Computed values

With G0W0@ωB97X-D3(BJ)//ωB97X-D3(BJ), we obtain for gaseous Rh(thd)(CO) (name: carbonyl(2,2,6,6-tetramethyl-3,5-heptanedionato)rhodium) (remark: not checked against measurements) an E_B of occupied level 31 (numbered from the HOMO, degenerate levels grouped) of 25.8 eV, an E_B of occupied level 32 (numbered from the HOMO, degenerate levels grouped) of 31.5 eV and an E_B of occupied level 33 (numbered from the HOMO, degenerate levels grouped) of 34.2 eV. Calculations on gaseous Ni(OH)(dmap) (name: (1-dimethylamino-2-propoxo)(hydroxo)nickel) with G0W0@ωB97X-D3(BJ)//ωB97X-D3(BJ) (remark: not checked against measurements) yield an E_B of occupied level 31 (numbered from the HOMO, degenerate levels grouped) of 14.9 eV, an E_B of occupied level 32 (numbered from the HOMO, degenerate levels grouped) of 15.2 eV, an E_B of occupied level 33 (numbered from the HOMO, degenerate levels grouped) of 15.7 eV, an E_B of occupied level 34 (numbered from the HOMO, degenerate levels grouped) of 15.8 eV, an E_B of occupied level 35 (numbered from the HOMO, degenerate levels grouped) of 16.3 eV and an E_B of occupied level 36 (numbered from the HOMO, degenerate levels grouped) of 16.4 eV. Calculations on gaseous Rh(hfac)(CO)2 (name: dicarbonyl(hexafluoroacetylacetonato)rhodium) with G0W0@ωB97X-D3(BJ)//ωB97X-D3(BJ) (remark: not checked against measurements) yield an E_B of occupied level 31 (numbered from the HOMO, degenerate levels grouped) of 33.0 eV, an E_B of occupied level 32 (numbered from the HOMO, degenerate levels grouped) of 35.6 eV and an E_B of occupied level 33 (numbered from the HOMO, degenerate levels grouped) of 38.4 eV.